{"compound": "Mg2MnI3Br3", "space_group": "P1", "method": "DFT (LDA)", "remark": "doubtful: it includes the strain energy of another functional's geometry", "mixing enthalpy with respect to P-31m Mg2MnI6 and P-31m Mg2MnBr6 [meV/atom]": 9.973}